Simulation summary

Calculations on amorphous Si–La–Sr–O–N (27 at.% Si, 9.8 at.% La, 2.4 at.% Sr, 40.1 at.% O and 20.7 at.% N) with HSE06 (remark: a learned potential made the glass) yield a calculated electronic gap counting tail states of 4.361 eV.

Calculations on amorphous Si–Mg–Ti–O (26.9 at.% Si, 6 at.% Mg, 2.5 at.% Ti and 64.7 at.% O) with HSE06 (remark: a learned potential made the glass) yield a calculated electronic gap counting tail states of 4.721 eV.